DFT results

| Formula | Symmetry | Case | Theory | Remark | Defect formation energy [eV] |
|---|---|---|---|---|---|
| FrNiBr3 | P63/mmc | neutral Br vacancy, 30-atom cell, from the pure elements | r2SCAN+rVV10 | doubtful: it includes the strain energy of another functional's geometry | 2.61 |
| BaOsCoO₆ | #149 | Coᵢ⁰ defect, supercell size: 27 atoms, reference: pure elements | r2SCAN+rVV10 | - | -0.91 |
| Mg₆ZnGa | #12 | Cᵢ⁰ defect, supercell size: 32 atoms, reference: pure elements | SCAN+rVV10 | doubtful: it includes the strain energy of another functional's geometry | 0.50 |
| MnTe₂S₆ | #12 | Fᵢ⁰ defect, supercell size: 27 atoms, reference: pure elements | BEEF-vdW | doubtful: it includes the strain energy of another functional's geometry | -1.51 |
| Na₆OTe₂ | #164 | Teᵢ⁰ defect, supercell size: 27 atoms, reference: pure elements | MS2 | doubtful: it includes the strain energy of another functional's geometry | 1.03 |
| CaYPt₂ | #123 | V_Ca⁰ defect, supercell size: 32 atoms, reference: pure elements | HSE | doubtful: it includes the strain energy of another functional's geometry | 2.47 |
| TaMo₂Si₆ | #21 | V_Si⁰ defect (next to 2 Mo, 5 Si and 3 Ta), supercell size: 36 atoms, reference: pure elements | PET-MAD-S 1.6 (machine-learned potential) | - | 1.33 |
| TiAu₂Sn | #123 | V_Au⁰ defect, supercell size: 32 atoms, reference: pure elements | SOGGA11 | doubtful: it includes the strain energy of another functional's geometry | 0.68 |
| Fe2Pt9Ag | P4/mmm | neutral Ag vacancy, 48-atom cell, from the pure elements | MACE-MPA-0 (machine-learned potential) | - | 0.74 |
| RhBiS₂ | #166 | Rh_Bi⁰ defect, supercell size: 28 atoms, reference: pure elements | GGA-PBEsol | - | 0.35 |
| ordered Sc₃Ga₀.₂₅Al₀.₇₅ | #123 | V_Sc⁰ defect (site 3 of 5), supercell size: 32 atoms, reference: pure elements | PET-MAD-S 1.6 (machine-learned potential) | - | 1.71 |
| PdMoP₂ | #194 | V_Pd⁰ defect, supercell size: 32 atoms, reference: pure elements | GGA-PBEsol | - | 1.22 |